Calculated properties

formula & space group & system & functional & remark & result \\
\hline
hexagonal La10 O3 Si8 & P6/mmm & Co at infinite dilution & r2SCAN meta-GGA & it replaces Si & heat of solution at saturation 0.73 eV; change of volume -3.9 Å³ per solute atom; solute moment 0.8 μB \\
In3Te4 & R-3m & dilute Pt solute & r2SCAN+rVV10 & it replaces In & heat of solution at saturation 0.62 eV; change of volume -2.3 Å³ per solute atom \\
monoclinic Ni1 Pt3 Si4 & P21/m & Ir at infinite dilution & r2SCAN meta-GGA & it replaces Ni & heat of solution at saturation -0.08 eV; change of volume 3.7 Å³ per solute atom \\
inverse Heusler Fe2CoGe & - & Ga at infinite dilution & r2SCAN meta-GGA & it replaces Ge & heat of solution at saturation 0.24 eV; change of volume 1.0 Å³ per solute atom \\